Fe₂BaPAs in I4mm, [100] axis strained uniaxially by -1.5% by PET-OMat-S (machine-learned potential) → volume per atom 19.0 Å^3/atom